DFT results

AM05 gives intermetallic WAu3 [Fm-3m, cubic] a volume of 17 Å³ per atom.

RPBE predicts that neutral interstitial Ta in tantalum niobium phosphide (TaNbP2) [Cm, monoclinic] (24-atom cell) has a calculated gap between filled and empty levels of 0.000 eV.

DFT-PBEsol predicts that V2FeCoPd6Ni6 [I-42m, tetragonal] has a net magnetic moment of 0.5 μB per atom.

DFT-PBEsol predicts that the (010) surface of TiIrO4 [Cmmm] (12.9 Å film) has a work function of 5.9 eV.

DFT-PBEsol predicts that neutral Ga on the As site (site 2 of 2) in Ga3AlP2As2 [P3m1, trigonal] (32-atom cell, from the pure elements) (remark: doubtful) has a formation energy of 1.6 eV.

optB88-vdW gives Co2GeSi(001) [P2_1, monoclinic] (9.0 Å film) a work function of 4.7 eV.

optB88-vdW gives CuAu-type NaBi a density of states within about 0.2 eV of the Fermi level of 0.393 states/eV per atom and a mean Fermi velocity of 10.17 10⁵ m/s.

PET-OMat-S (machine-learned potential) predicts that neutral interstitial C in lanthanum carbide (La2C3) [I-43d, cubic] (40-atom cell, La-rich) has a formation energy of 3.4 eV.

Experimentally, ZnTe (F-43m) has an electron affinity of 3.5 eV (approximate value). DFT-HSE06 predicts that the (110) surface of zinc telluride (ZnTe) (8.6 Å film) has an electron affinity of 3.0 eV.

PBE+D3(BJ) gives Sb substituting for Mo in TaMoS4 [P-6m2] (1 in 4) (remark: doubtful) a density of states within about 0.4 eV of the Fermi level of 0.451 states/eV per atom.

DFT-PBE gives Si2CGe [Pmm2, orthorhombic] a density of states within about 0.4 eV of the Fermi level of 0.113 states/eV per atom.

optB88-vdW gives the (11-20) surface of vanadium molybdenum nitride (VMoN2) [P-6m2, hexagonal] (5.6 Å film) a density of states within about 0.2 eV of the Fermi level of 0.613 states/eV per atom.

DFT-PBE predicts that Heusler LiPd2Ge [Fm-3m, cubic] has a density of states within about 0.2 eV of the Fermi level of 0.431 states/eV per atom and a mean Fermi velocity of 7.397 10⁵ m/s.

DFT-PBE predicts that copper hafnium antimonide (Cu3HfSb2) [P4mm, tetragonal] has a lattice constant a of 4.139 Å, a lattice constant c of 6.484 Å, a density of 9.158 g/cm³, a mean distance to the nearest neighbour of 2.660 Å and a mean distance from Hf to its 9 nearest neighbours of 2.876 Å.

DFT (LDA) predicts that a sheet of WMoS4 [Cm] (2 layers) (remark: doubtful) has an electron affinity of 4.3 eV.

DFT-PBEsol predicts that a N-for-C substitution in SiC [Imm2, orthorhombic] (under -3% of biaxial strain in the (110) plane, 25% N) has a lattice constant a of 2.990 Å, a lattice constant b of 3.092 Å, a lattice constant c of 4.228 Å, a mean distance from the doped site to its 4 nearest neighbours of 1.867 Å and a change in volume per atom of -0.684 %.

DFT-PBEsol predicts that Ge substituting for Al (site 1 of 3) in YAl3O6 [R3] (16.7% Ge) has a calculated gap between filled and empty levels of 0.000 eV.

DFT-r2SCAN predicts that F substituting for O (next to 2 Ru and 1 W) in WRuO4 [P-421m] (1 in 16) has a density of states within about 0.4 eV of the Fermi level of 0.241 states/eV per atom.

DFT-PBE predicts that TaNbAsP [Imm2] (remark: doubtful) has a mean Fermi velocity of 3.284 10⁵ m/s.

LDA+U gives CuAgTi3TeP6O24 [R3] (remark: doubtful: it includes the strain energy of another functional's geometry) an energy of mixing from Cu2Ti3TeP6O24 and Ag2Ti3TeP6O24 in the R3 structure of 7.272 meV/atom.

PW91 predicts that SrCaOsH6 [F-43m] has a mean electron effective mass of 0.74 electron masses.

DFT (LDA) predicts that intermetallic PtCuSn2(10-10) [P-3m1, trigonal] (3.5 Å film) has a mean distance to the nearest neighbour of 2.579 Å, a distance between the film's outermost nuclei of 1.851 Å and a shortest distance between two atoms of 2.572 Å.

DFT-PBEsol predicts that Rb2N2O3Se3 [Pm, monoclinic] (remark: doubtful) has a mean electron effective mass of 6.44 electron masses.

DFT-PBEsol gives a neutral In vacancy in Cu2InAlO4 [P-3m1] (32-atom cell) (remark: doubtful) a net spin moment of the cell of 2.999 μB.